Simulation summary

Na₂LiInBrCl₅ [#1] by vdW-DF-cx (remark: doubtful: it includes the strain energy of another functional's geometry) -> excess enthalpy over a mechanical mixture of R3 Na₂LiInBr₆ and R3 Na₂LiInCl₆ 1.454 meV/atom